First-principles data

formula  symmetry  system  method  result
ditungsten boride (W₂B)  I4/mcm, No. 140  uniaxial strain ∥ [001]: -0.75%  DFT-HSE06  density of electronic states g(E) within roughly 0.2 eV on either side of the Fermi level 0.431 states/eV per atom; strain energy 0.957 meV per atom; σ_uniaxial (tensile > 0) -3.546 GPa
anti-rutile dititanium nitride  -  under +3% shear between [110] and [001]  DFT-HSE06  density of electronic states g(E) within roughly 0.2 eV on either side of the Fermi level 0.355 states/eV per atom; strain energy 5.740 meV per atom; shear stress component 5.046 GPa
Hf₃Zr₃PtSb₂  P6̄2m, No. 189  -  DFT-HSE06  density of electronic states g(E) within roughly 0.2 eV on either side of the Fermi level 0.434 states/eV per atom
SrCo₂B₂  Fddd, No. 70  -  DFT-PBEsol  density of electronic states g(E) within roughly 0.2 eV on either side of the Fermi level 0.263 states/eV per atom
rock-salt titanium carbide  -  uniaxial strain ∥ [110]: +1%  DFT-HSE06  density of electronic states g(E) within roughly 0.2 eV on either side of the Fermi level 0.093 states/eV per atom
CsNaCd₂Sb₂  P3̄m1, No. 164  uniaxial strain ∥ [11̄00]: +3%, transverse dimensions constant  DFT-r2SCAN  density of electronic states g(E) within roughly 0.2 eV on either side of the Fermi level 0.089 states/eV per atom; strain energy 4.936 meV per atom; σ_uniaxial (tensile > 0) 1.684 GPa
Ag₇Al  I4/mmm, No. 139  -  DFT-r2SCAN  density of electronic states g(E) within roughly 0.2 eV on either side of the Fermi level 0.272 states/eV per atom
Sr₂Cu₂CdGe₃  Amm2, No. 38  -  DFT-HSE06  density of electronic states g(E) within roughly 0.2 eV on either side of the Fermi level 0.363 states/eV per atom
Pt₃C  P6₃22, No. 182  -  DFT-HSE06  density of electronic states g(E) within roughly 0.2 eV on either side of the Fermi level 0.387 states/eV per atom
MgAu₂Al  Fm3̄m, No. 225  -  DFT-r2SCAN  density of electronic states g(E) within roughly 0.2 eV on either side of the Fermi level 0.245 states/eV per atom; G_VRH 30.90 GPa; aggregate Young's modulus Y (VRH) 85.18 GPa; elastic constant C11 135.1 GPa; elastic constant C12 107.3 GPa; elastic constant C44 52.37 GPa
ZrTaSnTe₆  Cm, No. 8  -  DFT-HSE06  density of electronic states g(E) within roughly 0.2 eV on either side of the Fermi level 0.199 states/eV per atom
LuCuO₃  Pm3̄m, No. 221  -  TM  density of electronic states g(E) within roughly 0.2 eV on either side of the Fermi level 0.203 states/eV per atom